First-principles data

| Crystal | Space group | Case | Functional | Remark | Substitution energy E_sub [eV] |
|---|---|---|---|---|---|
| GaSi3Sr4 | Pmm2, orthorhombic | Sn_{Ga} center, 1/4 substitution | GGA-PBEsol | - | -0.36 |
| AgPt2Sc | I4/mmm, tetragonal | Cu_{Ag} center, 1/8 substitution | r²SCAN | - | -0.23 |
| CCoCuLa2 | P4/mmm, tetragonal | Ag_{Cu} center, 1/6 substitution | MS0 | doubtful: it includes the strain energy of another functional's geometry | -0.42 |
| HfMoO4 | I41/amd | Cr substituting for Mo, 1 in 4 | GGA-PBEsol | - | 0.38 |
| theta-CuGa2 | P4/mmm | Zn substituting for Cu, 1 in 8 | OFR2 | doubtful: it includes the strain energy of another functional's geometry | 0.52 |
| HfMoN4Zr2 | P3m1, trigonal | P_{N} center (next to 3 Hf and 3 Mo), 1/16 substitution | r²SCAN | doubtful: two programs disagree under PBEsol | 1.49 |
| β-strontium hafnium sulfide | - | Sc_{Sr} center, 1/8 substitution | r²SCAN | doubtful | 1.58 |
| InN6Sc3Y2 | P4mm, tetragonal | Cd_{In} center, 1/4 substitution | GGA-PBEsol | doubtful | 1.13 |
| Ca3HfPd4 | P4/mmm | Zr substituting for Hf, 1 in 4 | GGA-PBEsol | - | 0.04 |
| Ca5CdCu2 | Fmmm, orthorhombic | Li_{Cd} center, 1/4 substitution | GGA-PBEsol | - | 0.91 |
| InOSr3 | Pm-3m, cubic | Ga_{In} center, 1/8 substitution | BEEF-vdW | doubtful: it includes the strain energy of another functional's geometry | 0.28 |
| SSeZr | P63mc, hexagonal | Bi_{S} center, 1/8 substitution | r2SCAN+D3(BJ) | - | 3.52 |
| beta-molybdenum disilicide | - | Hf_{Mo} center, 1/9 substitution | r²SCAN | - | 0.34 |
| In2AlP3 | C2221 | Sn substituting for In (site 1 of 2), 1 in 8 | r²SCAN | doubtful | 1.45 |
| TaSi2 | P3212 | Be substituting for Si, 1 in 18 | r2SCAN+SOC | doubtful: it includes the strain energy of another functional's geometry | 0.41 |
| Sb6Ti6Zr | P6/mmm, hexagonal | Hf_{Ti} center, 1/12 substitution | GGA-PBEsol | - | 0.39 |
| α-Sn | Fd-3m | Y substituting for Sn, 1 in 32 | GGA-PBEsol | doubtful | 0.95 |
| φ-AgIn2 | - | Sc_{Ag} center, 1/8 substitution | r²SCAN | - | -0.52 |
| Ge3Ni4SiY2 | P-4m2, tetragonal | Au_{Ni} center (site 2 of 3), 1/16 substitution | GAM | doubtful: it includes the strain energy of another functional's geometry | 0.74 |
| Al6As5Sb | Pmm2 | Ge substituting for Al (site 1 of 4), 1 in 12 | PBEsol+D3(BJ) | doubtful: it includes the strain energy of another functional's geometry | 1.35 |
| OP3S4Sc8 | R-3m, rhombohedral | Se_{P} center, 1/6 substitution | MACE-MPA-0 (machine-learned potential) | - | 0.12 |
| ordered Ge0.375Si0.625 | I-42m, tetragonal | Sn_{Ge} center (site 1 of 2), 1/24 substitution | r2SCAN+SOC | doubtful: it includes the strain energy of another functional's geometry | 0.51 |
| HgZnS2 | P-4m2 | In substituting for Hg, 1 in 8 | DFT-LDA | doubtful: it includes the strain energy of another functional's geometry | 0.01 |
| HfSe3TeTi | P21/m, monoclinic | Sb_{Ti} center, 1/4 substitution | r2SCAN+D3(BJ) | - | 3.05 |